DFT results

α-cristobalite SiO2(101) surface with 4.9 NH2/nm², band of the symmetric N-H stretch of NH2 bonded to Si (4 modes per cell) at the reacting site after the step N-H* + HfCl4 → N-HfCl3* + HCl, 1.6 nm² cell / DFT-PBEsol (remark: not checked against measurements; one of several forms of this termination; the product may have lower forms; rough, from few k-points) / IIR per cell (in-plane, x + y) 530 km/mol
hydrogenated amorphous silicon nitride (SiN:H) with 20% H (modelled as Si44N62H26), reaction Si-H + H2 → Si-H + H2 of one molecule with one Si-H bond, at one 1.48 Å bond picked as typical, with the attacked Si bonded to 1 H and 3 N, and the leaving H to 1 Si / r2SCAN+rVV10 (remark: not checked against measurements; the glass is a bond-switching model) / energy of the pre-reaction complex relative to the gas-phase molecule and the bare glass -0.05 eV
gas-phase DEA channel CF3CF=CH2 + e⁻ → CH2CFCF2⁻ + F, parent molecule: 2,3,3,3-tetrafluoropropene / B2GP-PLYP-D3(BJ)//ωB97X-D3(BJ) (remark: not checked against measurements) / thermodynamic threshold (T = 0 K) 3.79 eV
Cu (Fm-3m), Cl on Cu's site at the coherent twin boundary on (111) / DFT (r2SCAN) / net atomic charge of Cl from Bader analysis, site nearest the fault plane -0.60 e / d_min(Cl–X) at the site nearest the fault plane, X = any neighboring atom 2.601 Å / chlorine Bader net charge away from the fault (bulk-like site) -0.60 e / Cl nearest-neighbour distance far from the fault plane 2.599 Å / V_rel (far from the fault) 8.6 Å³
process ScCl3(NH3)(g) + e⁻ → ScCl2(NH3)(g) + Cl⁺(g) + 2e⁻ / ωB97M-V//ωB97X-D3(BJ) (remark: not checked against measurements) / thermodynamic threshold (T = 0 K) 18.22 eV
a-Ga-Zn-O (cation ratio Ga:Zn = 1:1), O atom (bonded to 1 Ga and 3 Zn; 2.87 Å from the defect) at an O vacancy holding one H (charge -1; as H on metal; the missing O was bonded to 2 Ga and 1 Zn; nearest metals Ga at 1.9 Å, Zn at 1.9 Å, Ga at 2.4 Å, Zn at 3.2 Å and Ga at 3.3 Å) / HSE06 on r2SCAN geometries (remark: such values missed their lab check; a learned potential made the glass; metals trap two of the electrons, and in HSE06 such forms are almost never as stable as charge +1) / C_Q(¹⁷O) 3.33 MHz
bare W(110), reaction ZrCp(NMe2)3 → Zr(C5H5)(NMe2)2* + NMe2* (ZrCp(NMe2)3 = (cyclopentadienyl)tris(dimethylamido)zirconium), 1.13 nm² cell, gas at 10 Pa / transition-state theory on r2SCAN+rVV10 (remark: this method missed its lab check on sticking probabilities; crowded by its periodic images; the adsorbed molecule has a nearly broken bond; the product can fall back, so it assumes a further step that takes 1 s; with estimated vibrations) / log10 of the net turnover frequency in s⁻¹ at 150 °C, neglecting competing reactions -1.9 / log10 of the net turnover frequency in s⁻¹ at 250 °C, neglecting competing reactions -0.7 / log10 of the net turnover frequency in s⁻¹ at 350 °C, neglecting competing reactions -0.9 / log10 of the net turnover frequency in s⁻¹ at 450 °C, neglecting competing reactions -1.1
amorphous multicomponent oxide with In, Ga and Zn cations in a mole ratio of 1:3:2, Ga atom (bonded to 4 O; 1.90 Å from the defect) at an O vacancy (charge +2; the missing O was bonded to 3 Ga; nearest metals Ga at 1.7 Å, Ga at 1.9 Å, Zn at 3.1 Å, Zn at 3.3 Å and Ga at 3.4 Å) / LAK on r2SCAN geometries (remark: such values missed their lab check; a learned potential made the glass; includes a lasting rearrangement of the glass) / ⁷¹Ga quadrupole coupling constant (C_Q) 15.9 MHz
dicobalt hexacarbonyl tert-butylacetylene adsorbed on β-Si3N4(0001) with 6.0 OH and 6.0 NH per nm², coverage 0.67 per nm², intact / r2SCAN+rVV10 (remark: the surface is metastable, as it has a lower form) / Bader net charge on the adsorbed molecule or its fragments 0.00 e / vacuum energy level shift on adsorption -0.05 eV
gaseous RuS3, name: ruthenium trisulfide / CCSD(T)//ωB97X-D3(BJ) (remark: not checked against measurements) / electron affinity at the fixed neutral geometry 2.60 eV / electron affinity E(optimized neutral) − E(optimized anion) 2.87 eV / negative-ion vertical detachment energy 2.78 eV
BSG (Si30B8O72, B:Si = 4:15), reaction B-O + NH3 → B-NH2 + H-O of one molecule with one B-O bond, at one 1.36 Å bond picked for a low transition state, with the attacked B bonded to 3 O, and the leaving O to 1 B and 1 Si at an angle of 141° to the bond / r2SCAN+rVV10 (remark: barely checked against measurements; the glass is a bond-switching model; probably about 0.2 eV too low, to judge by coupled cluster on molecules) / transition state energy ETS (referenced to the free gas and pristine glass) 0.29 eV / reaction barrier measured from the molecule's most stable state beside the bond 1.35 eV
bare ruthenium(0001), reaction Ru(dmpd)2 → C14H21Ru* + H* (by C-H scission; Ru(dmpd)2 = bis(2,4-dimethylpentadienyl)ruthenium) at a full inhibitor layer of aniline (bound by aniline → C6H6N* + ½ H2; 1.9 per nm²), 1.57 nm² cell, gas at 10 Pa / transition-state theory on r2SCAN+rVV10 (remark: not checked against measurements; assumes that the H is carried off; with estimated vibrations) / log10 of the net turnover frequency in s⁻¹ at 150 °C, neglecting competing reactions 0.8 / log10 of the net turnover frequency in s⁻¹ at 250 °C, neglecting competing reactions 0.1 / log10 of the net turnover frequency in s⁻¹ at 350 °C, neglecting competing reactions -0.3
amorphous HfO2 film surface with an areal OH density of 6.7/nm², reaction O-[C6H11]* + HfCl4 → O-HfCl3* + [C6H11]Cl at a full inhibitor layer of 3-hexyne (bound by hexyne + H* → C6H11*; 2.5 per nm²), 1.19 nm² cell / ωB97M-V//r2SCAN+rVV10 (remark: not checked against measurements; one patch of a glass that a learned potential made; the separated products may be too high) / reaction energy between isolated reactants and isolated products -0.65 eV
tetragonal Hf2Pd2In (#127), r2SCAN structure / LAK + Boltzmann transport with a constant mean free path (remark: the same calculation in r2SCAN missed its lab check; so anisotropic that a polycrystal's value can lie far from the mean) / apparent charge-carrier density from the modulus of the mean Hall constant at 295 K 4.15 ×10²² cm⁻³ / Hall mobility per nm of mean free path at 295 K 0.921 cm² V⁻¹ s⁻¹
amorphous multicomponent oxide with In, Ga and Zn cations in a mole ratio of 5:1:6, Zn atom (bonded to 4 O; 3.27 Å from the defect) at an O vacancy holding one H (charge -1; as H on metal; the missing O was bonded to 4 In; nearest metals In at 1.7 Å, In at 2.2 Å, In at 2.3 Å, In at 2.6 Å and In at 3.7 Å) / DFT (r2SCAN) (remark: such values missed their lab check; a learned potential made the glass; it may ionize in a larger cell; metals trap two of the electrons, and in HSE06 such forms are almost never as stable as charge +1) / QCC C_Q for Zn-67 -18.6 MHz / ηQ 0.21
4H-SiC (P63mc), Ti on Si's site, in its lowest form at each charge / DFT (r2SCAN) (remark: not checked against measurements) / minimum principal component of the elastic dipole tensor for q = 0 (positive = expansive) 4.8 eV / middle principal value of the elastic dipole tensor Pij at q = 0 (positive = expands the crystal) 8.8 eV / elastic dipole tensor, max. principal value (q = 0, > 0 for expansion) 8.8 eV